DFT results

Crystal	System	Functional	Remark	Effective number of neighbours coordinating calcium	Largest calcium shift from the ideal position [angstrom]	Largest oxygen shift from the ideal position [angstrom]
rock-salt CaO supercell with 2 of its 16 Ca atoms replaced by Ba	one quasi-random cell, stress-free, space group Fmmm	r2SCAN+rVV10	not checked against measurements	5.9	0.09	0.24